First-principles data

r2SCAN meta-GGA run on B substituting for Si at the (114)[1-10] symmetric tilt grain boundary in C11b WSi2, substituting for Si on the boundary plane, one solute atom per 0.82 nm² (remark: not checked against measurements; the solute relaxes over 1 Å off that site) finished: bulk-to-segregation-site energy difference for the solute, substitutional in bulk WSi₂ as reference (negative = exothermic segregation) = -1.08 eV
RPBE run on Si substituting for W at the coincidence interface of tetragonal WSi2(110) with N-terminated TiN(111), one antisite atom per 0.71 nm², matched at 4:9 surface cells, rotated by 0.2°, TiN strained by 1.2% and 0.4% (remark: not checked against measurements; an idealized interface, with no sites tried inside the TiN; the antisite atom relaxes over 1 Å off that site) finished: E_seg at the most stable segregation site, relative to a substitutional site in bulk WSi₂ (negative if bound) = -4.69 eV
GGA-PBEsol run on C substituting for Si at the coincidence interface of tetragonal WSi2(110) with Si-terminated 3C-SiC(111), A = 0.71 nm² per solute, coincidence lattice of 4:9 surface meshes, azimuthal rotation 0.2°, SiC strained by -1.7% and -2.5% (remark: not checked against measurements; an idealized interface, with no sites tried inside the SiC; a lower, rearranged form isn't counted) finished: E_seg at the most stable segregation site, relative to a substitutional site in bulk WSi₂ (negative if bound) = -1.34 eV